Computed values

DFT-PBEsol gives a neutral Zr-on-Pt antisite in ZrCoPt2 (I4/mmm) (36-atom cell, from the pure elements) a formation enthalpy of 1.21 eV.
DFT-PBEsol gives a thin film exposing the (100) face of La5Ir2Zn5 (about 12 Å thick (on the ordered crystal's own axes), with Nd for the outermost La) a calculated energy band gap of 0.00 eV.
DFT-PBEsol predicts that a (11-20)-oriented surface of ScCuSe2 (#156) (7.8 Å film) has an E_surf of 0.58 J/m².
DFT (r2SCAN) predicts that a (10-10)-oriented surface of Sc3Rh2In3 (#189) (19.2 Å film) (remark: doubtful) has an average DOS within approximately ±0.2 eV of the Fermi level of 0.555 states/eV per atom.
DD-RSH-CAM gives Au incorporated on the Mn sublattice (Au_Mn) in HMnNiO3 (#36) (1 in 4) a calculated largest Eg near the Fermi energy of 4.017 eV, a calculated highest occupied to lowest unoccupied eigenvalue gap of 4.017 eV, a total spin magnetic moment of the cell of 4 Bohr magnetons and a maximum site-projected spin moment of 3.577 Bohr magnetons.
DFT-PBEsol gives a (0 0 1)-oriented surface of Fe3PdNi6 (#11) (8.2 Å film) an average DOS within approximately ±0.2 eV of the Fermi level of 1.061 states/eV per atom, a spin polarization near the Fermi level of -65.49 % and a maximum site-projected spin moment of 2.945 Bohr magnetons.
DFT (r2SCAN) gives Ga3AlSb4 (#38) a unit-cell parameter a of 4.351 angstrom, a b of 8.693 angstrom and a unit cell dimension c of 12.28 angstrom.
r2SCAN+rVV10 gives Y6CoBr10 (P-1) a net magnetic moment μ of 0.06 μ_B/atom.
DFT-PBEsol gives a neutral vacancy on the Se sublattice (V_Se) (next to 3 Li, 2 Mn and 1 Sc) in Li2ScMnSe4 (#10) (32-atom cell) an average DOS within approximately ±0.4 eV of the Fermi level of 0.188 states/eV per atom, a spin polarization near the Fermi level of 68.13 %, a total spin magnetic moment of the cell of 18 Bohr magnetons and a maximum site-projected spin moment of 4.150 Bohr magnetons.
DFT (r2SCAN) predicts that Ba3Cu3Si2 (#166) has a unit-cell parameter a of 5.809 angstrom and a unit cell dimension c of 20.35 angstrom.
r2SCAN+D4 predicts that Au substituting for Mg in SrMg2H6 (P-31m) (1 in 6) has a total spin magnetic moment of the cell of 1 Bohr magnetons and a maximum site-projected spin moment of 0.246 Bohr magnetons.
GAM predicts that a neutral vacancy on the O sublattice (V_O) (next to 3 Cd and 1 Sn) in CdSnO2 (#1) (24-atom cell, from the pure elements) (remark: doubtful: it includes the strain energy of another functional's geometry) has a formation enthalpy of 2.91 eV.
hybrid DFT (HSE06) gives CuZnCr4S8 (#119) an average DOS within approximately ±0.4 eV of the Fermi level of 0.225 states/eV per atom, a spin polarization near the Fermi level of 68.92 % and a maximum site-projected spin moment of 2.899 Bohr magnetons.
hybrid DFT (HSE06) gives a neutral interstitial B atom (B_i) in TiNiSi4 (#12) (36-atom cell, from the pure elements) (remark: doubtful: it includes the strain energy of another functional's geometry) a formation enthalpy of 0.52 eV.
DFT (r2SCAN) gives the (110) surface of Co2Pd2Ni (I4mm) (5.5 Å film) an E_surf of 1.95 J/m².
HISS gives N substituting for Se in Pd3Se (Cmcm) (1 in 8) an average DOS within approximately ±0.4 eV of the Fermi level of 0.287 states/eV per atom.